DFT results

We ran DFT (r2SCAN) on LuOPV [#51] (on the lattice of LuVAsO) and found that its average nearest-neighbour interatomic distance is 2.256 Å and its average P-site bond length (7 nearest neighbors) is 2.847 Å.

We ran DFT (r2SCAN) on α-Ti [P63/mmc] (+6.75% shear strain between [0001] and [11-20]) and found that its average nearest-neighbour interatomic distance is 2.795 Å, its min. Ti–1NN distance is 2.795 Å and its longest center-to-vertex distance in the Ti coordination polyhedron is 2.955 Å.

When copper monoxide [#64] (+1% uniaxial strain along [100], other dimensions held) is calculated with DFT (r2SCAN), the average nearest-neighbour interatomic distance is 1.958 Å, the min. O–1NN distance is 1.958 Å and the longest center-to-vertex distance in the O coordination polyhedron is 1.973 Å.

When CuPN2 [I-42d] (+1.6% biaxial strain in the (100) plane, other dimensions held) is calculated with hybrid DFT (HSE06), the average nearest-neighbour interatomic distance is 1.773 Å, the min. N–1NN distance is 1.647 Å and the longest center-to-vertex distance in the N coordination polyhedron is 1.650 Å.

We ran DFT-PBEsol on D019 Fe₃Ge (-3.6% biaxial strain in the (0001) plane, other dimensions held) and found that its average nearest-neighbour interatomic distance is 2.415 Å, its min. Ge–1NN distance is 2.438 Å and its longest center-to-vertex distance in the Ge coordination polyhedron is 2.515 Å.

When AsCuHfSi [#129] (+1.5% shear strain between [001] and [100]) is calculated with DFT (r2SCAN), the average nearest-neighbour interatomic distance is 2.566 Å, the min. Cu–1NN distance is 2.488 Å and the longest center-to-vertex distance in the Cu coordination polyhedron is 2.575 Å.

We ran DFT (r2SCAN) on Ni₄ReY [#216] (on the lattice of YMnNi4) and found that its average nearest-neighbour interatomic distance is 2.567 Å and its average Re-site bond length (16 nearest neighbors) is 2.887 Å.

When CGa₂V₆ [#139] (+1.5% biaxial strain in the (100) plane, other dimensions held) is calculated with DFT (r2SCAN), the average nearest-neighbour interatomic distance is 2.176 Å, the min. C–1NN distance is 1.992 Å and the longest center-to-vertex distance in the C coordination polyhedron is 2.055 Å.

When Sn2SeTe [Pmn21] (+2.4% uniaxial strain along [100], other dimensions held) is calculated with r2SCAN+rVV10, the average nearest-neighbour interatomic distance is 2.845 Å, the min. Sn–1NN distance is 2.731 Å and the longest center-to-vertex distance in the Sn coordination polyhedron is 2.974 Å.

We ran hybrid DFT (HSE06) on ferroelectric orthorhombic zirconium(IV) oxide (+3% shear strain between [010] and [100]) and found that its average nearest-neighbour interatomic distance is 2.061 Å, its min. Zr–1NN distance is 2.027 Å and its longest center-to-vertex distance in the Zr coordination polyhedron is 2.288 Å.

When Cl₂F₆Fe [#148] (on the lattice of OsCl2F6) is calculated with r2SCAN+D3(BJ) (remark: doubtful), the average nearest-neighbour interatomic distance is 1.793 Å and the average Fe-site bond length (6 nearest neighbors) is 1.763 Å.

We ran DFT-PBEsol on Cu₂S₅Sr₂U [#12] (+3% shear strain between [001] and [010]) and found that its average nearest-neighbour interatomic distance is 2.452 Å, its min. Sr–1NN distance is 2.906 Å and its longest center-to-vertex distance in the Sr coordination polyhedron is 3.596 Å.